First-principles data

An O atom (bonded to 2 Ga and 1 Zn; 3.47 Å from the defect) at an O vacancy (charge +2; the missing O was bonded to 1 Ga and 2 Zn; nearest metals Ga at 2.0 Å, Zn at 2.1 Å, Zn at 2.7 Å, Ga at 3.1 Å and Ga at 3.1 Å) in amorphous InGaZnO4 generated with a cooling rate of 3 K/ps was studied in LAK on r2SCAN geometries (remark: such values missed their lab check; a learned potential made the glass; the structure isn't a minimum in HSE06; includes a lasting rearrangement of the glass), where its quadrupole coupling C_Q of ¹⁷O equals 4.48 MHz.